Computed values

Formula, Theory, Remark, Energy of dissociation at 0 K [eV]
Ru(CO)₄⁺ formation from gaseous RuH(CO)₄⁺ by neutral loss of H, ωB97M-V//ωB97X-D3(BJ), not checked against measurements, 2.80